First-principles data

AgCu2 (I4/mmm) by EAM (force field) (remark: doubtful: it relaxed to a cell whose proportions differ from the given one's by over 8%) → total-energy difference E − E_P63/mmc -184.4 meV atom⁻¹
titanium dioxide (TiO2) (P6_222), relaxed from P6222 by SevenNet-0+D3(BJ) (machine-learned potential) → total-energy difference E − E_P63/mmc -30.80 meV atom⁻¹
monoclinic indium monoselenide by DFT (LDA) (remark: doubtful: it includes the strain energy of another functional's geometry) → total-energy difference E − E_P63/mmc 7.39 meV atom⁻¹
B1 hafnium nitride by RPA@r2SCAN → total-energy difference E − E_P63/mmc -23.93 meV atom⁻¹
wurtzite mercury telluride by PET-OMAD-S (machine-learned potential) → total-energy difference E − E_P63/mmc -113.8 meV atom⁻¹
rock salt zinc telluride (Fm-3m) by PET-MAD-S 1.6 (machine-learned potential) → total-energy difference E − E_P63/mmc 103.8 meV atom⁻¹
PdSnU (P6/mmm) by HISS (remark: doubtful: it includes the strain energy of another functional's geometry) → total-energy difference E − E_P63/mmc 380.9 meV atom⁻¹
HfSb (R3m) by BEEF-vdW (remark: doubtful: it includes the strain energy of another functional's geometry) → total-energy difference E − E_P63/mmc 47.34 meV atom⁻¹